DFT results

1. TaPt8 [I4/mmm], (110) surface, 11.8 Å film: EAM (force field) surface energy per unit area 1.97 J/m²
2. Ca$_{2}$Pt$_{3}$CuAl$_{4}$ [C222], substitutional gallium impurity at the aluminum site (Ga$_{Al}$) (site 1 of 3), on 1 of 12 sublattice sites: PBEsol substitution energy E$_{sub}$ 0.36 eV
3. Cd2SSe [Pmmn], (100) surface, 7.8 Å film: r2SCAN surface energy per unit area 0.61 J/m²
4. BaIr$_{2}$GaSn [P4/nmm], neutral iridium-on-tin antisite defect (Ir$_{Sn}$), 30-atom host supercell: HSE06 density of electronic states g(E) within roughly 0.4 eV on either side of the Fermi level 0.386 states/eV per atom
5. Ti$_{2}$SbTe$_{2}$ [R-3m], freestanding sheet, 2 layers thick: HSEsol density of electronic states g(E) within roughly 0.2 eV on either side of the Fermi level 0.430 states/eV per atom
6. SbSeO [C2], freestanding sheet, 3 layers thick: r2SCAN+D3(BJ) E$_{vac}$ − E$_{CBM}$ 3.59 eV
7. LaSc$_{2}$Ga$_{2}$ [I4/mmm], (100) surface, thickness t = 8.8 Å: rMS-RPBEl (remark: doubtful: it includes the strain energy of another functional's geometry) surface energy per unit area 1.19 J/m²
8. Ag6ZnGa5 [C2/m], (010) surface, 8.7 Å film: HSE06 (remark: doubtful: it includes the strain energy of another functional's geometry) surface energy per unit area 0.67 J/m²
9. ScIn3Al4N8 [C2], neutral In vacancy (site 1 of 2), 32-atom cell, from the pure elements: r2SCAN (remark: doubtful: the cell, or its vacuum, may be too small for this result) formation energy 5.49 eV
10. Ag$_{2}$Al [C2/c], (100) surface, thickness t = 14.2 Å: PET-MAD-S 1.6 (machine-learned potential) surface energy per unit area 1.12 J/m²
11. MnFe$_{3}$Co$_{3}$Pt [P4mm], substitutional silver impurity at the manganese site (Ag$_{Mn}$), on 1 of 4 sublattice sites: r2SCAN (remark: not the ground state) density of electronic states g(E) within roughly 0.4 eV on either side of the Fermi level 0.812 states/eV per atom, spin polarisation in the vicinity of the Fermi level -61.96 %, net μ$_{spin}$ per cell 66.47 μB, maximum local spin moment 3.551 μB
12. Zr$_{3}$PtN [Cmcm]: PBEsol lowest zone-centre optic mode frequency (negative when imaginary) 90.19 cm^-1